theta-TaN(0001) terminated by Ta, ordered monolayer of the carboxylic acid C13H26O2 (R-COOH → RCOO* + ½ H2, R = dodecyl), 2-molecule cell, 5.38 molecules/nm² | BEEF-vdW on rev-vdW-DF2 geometries (remark: this kind of calculation missed its lab check; such changes were mostly too negative; a carboxylate has bent over, and binds through its carbon too) | WF shift vs. uncoated substrate -1.59 eV
quartz (SiO$_2$) (P3$_2$21, #154), substitutional Zr on the Si site next to substitutional Zr on the Si site, N↑ − N↓ equivalent to 0 μB at q = 0 and 1 μB at q = -1, higher-lying local minimum at q = -1 | r2SCAN (remark: the same atoms are lower as another defect; the pair isn't bound at some charges; one vibration describes it poorly; from an extrapolated curve; such barriers missed their lab check, and real ones can be far lower) | nonradiative electron capture barrier in the Marcus approximation, charge state 0 before capture 0.27 eV